Calculated properties

Task: estimate the r2SCAN+U result for Na2MnCl4 [Pbam].
Answer: first moment of the normalized sodium partial phonon density of states 141 cm⁻¹, first moment of the normalized manganese partial phonon density of states 145 cm⁻¹ and first moment of the normalized chlorine partial phonon density of states 154 cm⁻¹

Task: estimate the r2SCAN+rVV10 result for barium oxychloride [P6_3mc] (temp. 300 K).
Answer: frequency at which the normalised accumulated lattice thermal conductivity for 100 nm crystallites reaches 50% 35 cm⁻¹ and frequency at which the normalised accumulated lattice thermal conductivity for 100 nm crystallites reaches 90% 113 cm⁻¹

Task: estimate the r2SCAN result for ZnGa2Se3S [P1].
Answer: highest longitudinal-optic (LO) polar mode frequency 361 cm⁻¹

Q: What does r2SCAN give for CoPd2Te2 [Ibam] (remark: without LO-TO splitting)?
A: The highest optical phonon frequency at Γ is 295 cm⁻¹.